With rVV10, we obtain for C11H8BrN3O in #2 (remark: doubtful) a harmonic mean of the directional hole effective masses of 2.432 m_e.
With BLYP+D3(BJ), we obtain for As2 Ba4 N1 P1 Zn2 in #6 a harmonic mean of the directional hole effective masses of 0.262 m_e.
With r²SCAN, we obtain for Cd2 Se3 Te1 Zn2 in #5 (-0.5% biaxial strain in the (001) plane) (remark: doubtful: the result may have an error that comes from the set-up or the analysis) a harmonic mean of the directional hole effective masses of 0.243 m_e.
Calculations on CH3BCl5NSi in #11 with rVV10 (remark: doubtful) yield a harmonic mean of the directional hole effective masses of 2.767 m_e.
Calculations on indium oxide in #36 with PBEsol (remark: doubtful) yield a harmonic mean of the directional hole effective masses of 2.572 m_e.
Calculations on Si3Ge5O16 in P1 with PBEsol+D3 yield a harmonic mean of the directional hole effective masses of 3.849 m_e.
With r²SCAN, we obtain for lanthanum tantalate in #61 (+2.4% biaxial strain in the (001) plane) a harmonic mean of the directional hole effective masses of 0.945 m_e, an energy relative to the unstrained structure of 14.19 meV/atom and a mean in-plane stress σ_∥ (positive = tensile) of 6.436 GPa.
Calculations on akimotoite (MgSiO3) in R-3 (-4.5% uniaxial strain along [1-100], other dimensions held) with AK13 yield a harmonic mean of the directional hole effective masses of 1.647 m_e.
With WC, we obtain for wurtzite lithium bromide (at 1.5 GPa) a harmonic mean of the directional hole effective masses of 0.973 m_e.
With TPSS, we obtain for Hf1 S8 Si3 in #12 a harmonic mean of the directional hole effective masses of 0.555 m_e.
With r²SCAN, we obtain for Cd4 Hg1 S3 Te2 in #8 (remark: doubtful) a harmonic mean of the directional hole effective masses of 0.207 m_e.
With BLYP, we obtain for magnesium orthosilicate in #164 a harmonic mean of the directional hole effective masses of 3.443 m_e.
Calculations on As1 In2 O6 P1 in #160 with r²SCAN (remark: doubtful) yield a harmonic mean of the directional hole effective masses of 5.974 m_e.
Calculations on actinium oxide in #164 (-1% biaxial strain in the (0001) plane) with HSE06 (remark: doubtful) yield a harmonic mean of the directional hole effective masses of 1.141 m_e.
With LDA, we obtain for PbSb2O6 in P-31m (-4.5% biaxial strain in the (0001) plane, other dimensions held) a harmonic mean of the directional hole effective masses of 0.597 m_e, an energy relative to the unstrained structure of 70.22 meV/atom and a mean in-plane stress σ_∥ (positive = tensile) of -19.25 GPa.
Calculations on X2-yttrium orthosilicate (-2% biaxial strain in the (001) plane) with r²SCAN (remark: doubtful) yield a harmonic mean of the directional hole effective masses of 2.154 m_e.